Simulation summary

We ran DFT-HSE06 on the point defect Pd(Ti) in tetragonal BaTiO3 (remark: the perfect host is probably unstable at 0 K) and found that its r_min(Pd–O), charge state q = 0 is 1.96 angstrom, its distance of the Pd atom from the lattice site, charge 0 is 0.16 angstrom, its r_min(Pd–O), charge state q = -1 is 2.03 angstrom, its distance of the Pd atom from the lattice site, charge -1 is 0.11 angstrom, its r_min(Pd–O), charge state q = -2 is 2.17 angstrom and its distance of the Pd atom from the lattice site, charge -2 is 0.10 angstrom. We ran DFT-r2SCAN on the point defect Pd(Y) in trigonal YOF and found that its r_min(Pd–O), charge state q = +1 is 1.95 angstrom, its distance of the Pd atom from the lattice site, charge +1 is 0.23 angstrom, its r_min(Pd–O), charge state q = 0 is 1.92 angstrom, its distance of the Pd atom from the lattice site, charge 0 is 0.84 angstrom, its r_min(Pd–O), charge state q = -1 is 1.98 angstrom and its distance of the Pd atom from the lattice site, charge -1 is 1.06 angstrom.